{"compound": "CsCl-type RhIn", "space_group": "Pm-3m", "system": "Cr substituting for Rh, 1 in 16", "method": "DFT-r2SCAN", "energy of substitution [eV]": 1.4}
{"compound": "Pt3In2", "space_group": "P6_3/mmc", "system": "point defect Si_{In} (site 3 of 3), 1 out of 16", "method": "vdW-DF3-opt2", "remark": "doubtful: it includes the strain energy of another functional's geometry", "energy of substitution [eV]": 0.0}
{"compound": "V3Fe", "space_group": "Pm-3n", "system": "point defect Mn_{Fe}, 1 out of 8", "method": "OFR2", "remark": "doubtful: it includes the strain energy of another functional's geometry", "energy of substitution [eV]": 0.1}
{"compound": "Pd3Ni3GeSi2", "space_group": "P31m", "system": "point defect Sb_{Si}, 1 out of 6", "method": "DFT-PBEsol", "energy of substitution [eV]": 1.2}